Simulation summary

Compound & Space group & System & Theory & Remark & Result \\
\hline
CrHf$_2$NbN$_4$ & I$\bar{4}$m2 & on the lattice of CrTi2NbN4 & r2SCAN meta-GGA & - & net magnetization 0.38 μB/atom \\
Li$_5$PSe & P4/mmm & on the lattice of Li5PS & DFT-LDA & - & electron effective mass 0.49 m₀ \\
Ta$_3$Nb$_2$W$_3$ & Immm & - & HSE06 hybrid DFT & - & formation energy -0.07 eV per atom \\
C$_3$H$_5$N$_3$O$_8$ & Cmc2$_1$ & - & rVV10 & - & calculated band gap 3.43 eV \\
Ni$_8$As$_2$P & C2/m & -0.8% biaxial strain in the (001) plane & SOGGA & - & density of states within about 0.4 eV of the Fermi energy 0.577 states/eV per atom \\
UNi$_5$ & F$\bar{4}$3m & - & MACE-MPA-0 (machine-learned potential) & - & lowest zone-centre optic mode frequency (negative when imaginary) 57.33 cm⁻¹ \\
Nb2V2Si4As3P & I4mm & - & HSE06 hybrid DFT & - & formation energy -0.62 eV per atom \\
CS$_{14}$ & R$\bar{3}$m & at 1.5 GPa & r2SCAN+D4 & - & electron effective mass 0.52 m₀ \\
ordered Mg$_{0.5}$Zn$_{0.5}$O & Pna2$_1$ & - & r2SCAN+rVV10 & doubtful: it includes the strain energy of another functional's geometry & ΔE vs. Pm order -0.645 meV/atom \\
NaLuO$_2$ & I4$_1$/amd & on the lattice of NaTbO2 & HSE06 hybrid DFT & - & calculated band gap 5.28 eV \\
Ag2InSbSe4 & I-4m2 & -0.5% biaxial strain in the (001) plane & r2SCAN meta-GGA & - & unit cell dimension a 5.627 angstrom; c lattice constant 11.60 angstrom; crystallographic density D$_x$ 6.946 g/cc; mean nearest-neighbour distance 2.809 angstrom; minimum first-shell coordination distance d$_{min}$ of Ag 2.814 angstrom; maximum first-shell Ag–neighbour separation r$_{max}$ 3.001 angstrom \\
Zr$_2$TiCo$_3$Cu$_6$ & Cmcm & - & r2SCAN meta-GGA & - & density of states within about 0.4 eV of the Fermi energy 0.362 states/eV per atom; ΔE vs. Fmmm order -2.028 meV/atom \\